Computed values

compound; symmetry; system; method; remark; result
trigonal NaIrS₂; P3̄m1; (112̄0) surface plane, 9.1 Å slab; PBEsol; -; electron affinity χ 4.23 eV
trigonal TiMo₂Se₂Te₄; P3m1; bismuth substitutional on tellurium (site 2 of 4), on 1 of 16 sublattice sites; r2SCAN; doubtful: the moment doesn't fit the electron count, so bands are partly filled on this k-mesh; "cell spin magnetic moment 1.125 Bohr magnetons; largest single-site spin moment (m_max) 0.173 Bohr magnetons"
rhombohedral Rh₃Al₄; R3̄m; (0001) surface plane, 13.4 Å slab; WC; doubtful: it includes the strain energy of another functional's geometry; surface energy γ 1.61 J m⁻²
tetragonal ScVAu₄; P4/mmm; (110) surface plane, 9.7 Å slab; PBEsol+DMFT; -; "max. long-lived d moment (PM state) 3.086 Bohr magnetons; highest instantaneous on-site magnetic moment of the d electrons 3.316 Bohr magnetons"
tetragonal Ag₂TlInS₄; I4̄; -; PET-MAD-S 1.6 (machine-learned potential); -; "S-wave velocity of the polycrystalline material 1.445 km/s; elastic Debye temperature θ_D 166.2 K"
Mg₂Ir₃Zn₆; -; (100) surface slab, thickness ≈ 9 Å, indices referred to the ordered cell, Cd substituted for the outermost Mg; r2SCAN; -; vacuum work function 4.23 eV
NbAuAl; P-6m2; (11-20) surface, 8.7 Å film; r2SCAN+D3(BJ)+SOC; -; D(E) averaged from about 0.2 eV below to about 0.2 eV above E_F 0.480 states/eV per atom
monoclinic MoInO₄; P2₁/c; (001) surface plane, 7.3 Å slab; PBEsol; -; net magnetic moment μ 0.00 μB per atom
tetragonal MgLaAgSi₂; I4̄m2; (100) surface plane, 6.4 Å slab; LDA; doubtful; D(E) averaged from about 0.2 eV below to about 0.2 eV above E_F 0.621 states/eV per atom
rhombohedral ordered In₀.₆Al₀.₄P₀.₆Sb₀.₄; R3m; (112̄0) surface plane, 6.3 Å slab; r2SCAN; -; surface energy γ 0.62 J m⁻²
tetragonal Ba₂La₄As₃N₂; I4/mmm; (101) surface plane, 14.3 Å slab; PET-MAD-S 1.6 (machine-learned potential); -; surface energy γ 0.73 J m⁻²
tetragonal RbAlO₂; I4̄2d; -; LDA; -; average electron effective mass 0.37 m_e